tetragonal Br₅LiNa₄ [I4/mmm] / DFT (PBEsol) / min. optical phonon freq. at Γ (imag. as negative): 31.46 1/cm
rhombohedral RbS₂Y [R-3m] / DFT (PBEsol) / min. optical phonon freq. at Γ (imag. as negative): 77.97 1/cm / relative permittivity εr (electronic contribution, averaged over directions): 5.019 / directionally averaged long-wavelength refractive index: 2.240 / ne − no: -0.247
trigonal Se₂Si [P3₁21], (0001) biaxial strain, ε = +0.5% / DFT (PBEsol) / min. optical phonon freq. at Γ (imag. as negative): 30.36 1/cm
monoclinic Al₂GaN₄Sc [Pm], (010) biaxial strain, ε = +1.5% / DFT (PBEsol) / min. optical phonon freq. at Γ (imag. as negative): 141.8 1/cm / relative permittivity εr (electronic contribution, averaged over directions): 5.622 / directionally averaged long-wavelength refractive index: 2.371
hexagonal PdSe [P6₃/mmc] / PET-MAD-S 1.6 (machine-learned potential) / min. optical phonon freq. at Γ (imag. as negative): 82.82 1/cm
orthorhombic NiSi [Pmmn], 8 GPa / DFT (PBE) / min. optical phonon freq. at Γ (imag. as negative): 184.2 1/cm
MoSSe, sheet, +1% biaxial strain in its plane / r2SCAN meta-GGA / min. optical phonon freq. at Γ (imag. as negative): 128.8 1/cm
orthorhombic AsB₄NP₂ [Amm2] / GFN1-xTB (tight binding) / min. optical phonon freq. at Γ (imag. as negative): 165.7 1/cm
stannite CuInSe₄Zn₂, 0.5 GPa / DFT (PBE) / min. optical phonon freq. at Γ (imag. as negative): 61.76 1/cm
orthorhombic Te₅Zn [Pmna] / PET-OMAD-S (machine-learned potential) / min. optical phonon freq. at Γ (imag. as negative): -34.69 1/cm
In2S3 [R-3m] / DFT-LDA / min. optical phonon freq. at Γ (imag. as negative): -84.69 1/cm
cassiterite (O₂Sn), ε_[001] = -3%, uniaxial / DFT (PBEsol) / min. optical phonon freq. at Γ (imag. as negative): 96.22 1/cm
orthorhombic GeSi [Imm2] / GFN1-xTB (tight binding) / min. optical phonon freq. at Γ (imag. as negative): 81.54 1/cm
hexagonal MoS₂Se₂W [P-6m2], 2 GPa / PBE+D3(BJ) / min. optical phonon freq. at Γ (imag. as negative): 39.40 1/cm
orthorhombic K₂MgO₂ [Immm] / MACE-MPA-0 (machine-learned potential) / min. optical phonon freq. at Γ (imag. as negative): 75.18 1/cm
rhombohedral BiSbSeTe₂ [R3m], biaxially strained by +3.6% in the (0001) plane, cell otherwise fixed / PBE+D3(BJ) / min. optical phonon freq. at Γ (imag. as negative): 39.29 1/cm
tetragonal N₄Nb₂TaZr [P4/mmm] / SevenNet-0 (machine-learned potential) / min. optical phonon freq. at Γ (imag. as negative): -108.8 1/cm
trigonal Ba₂OTe [P3m1], 4.5 GPa / DFT (PBE) / min. optical phonon freq. at Γ (imag. as negative): -27.53 1/cm
monoclinic AlGa₂In₃P₆ [C2] / DFT (PBEsol) / min. optical phonon freq. at Γ (imag. as negative): 75.10 1/cm
AlOCl [Pmmn] / r2SCAN+rVV10 / min. optical phonon freq. at Γ (imag. as negative): 131.5 1/cm
PtAu [P-6m2], +1.5% biaxial strain in the (0001) plane / PET-OMAD-S (machine-learned potential) / min. optical phonon freq. at Γ (imag. as negative): 40.25 1/cm
trigonal Al₂COZr₄ [P-3m1] / MACE-MPA-0 (machine-learned potential) / min. optical phonon freq. at Γ (imag. as negative): 66.77 1/cm
monoclinic C₂SiV [Pm] / PET-OMat-S (machine-learned potential) / min. optical phonon freq. at Γ (imag. as negative): -115.7 1/cm
monoclinic GeSi₇ [Cm] / Tersoff (force field) / min. optical phonon freq. at Γ (imag. as negative): 143.0 1/cm
C, freestanding sheet, +1% in-plane uniaxial strain perpendicular to the shortest lattice vector / PET-OMAD-S (machine-learned potential) / min. optical phonon freq. at Γ (imag. as negative): 876.5 1/cm
trigonal AlCu₂InO₄ [P-3m1], (10-10) biaxial strain, ε = +2% / PET-OMAD-S+D3(BJ) (machine-learned potential) / min. optical phonon freq. at Γ (imag. as negative): 50.95 1/cm
trigonal Se [P3121] / r2SCAN meta-GGA / min. optical phonon freq. at Γ (imag. as negative): 95.80 1/cm
hexagonal C₂SiTa [P6₃mc] / MACE-MPA-0 (machine-learned potential) / min. optical phonon freq. at Γ (imag. as negative): 57.48 1/cm
tetragonal O₆Sn₂TlY [I-42m] / MACE-MPA-0 (machine-learned potential) / min. optical phonon freq. at Γ (imag. as negative): -166.8 1/cm
trigonal Al₂AsSb [P3m1], cell parameters taken from Ga₂AsSb / SevenNet-0 (machine-learned potential) / min. optical phonon freq. at Γ (imag. as negative): 66.29 1/cm
zinc-blende InP [F-43m], +2% biaxial strain in the (001) plane / DFT (PBEsol) / min. optical phonon freq. at Γ (imag. as negative): 288.4 1/cm
wurtzite TeZn / bond-order (force field) / min. optical phonon freq. at Γ (imag. as negative): 58.82 1/cm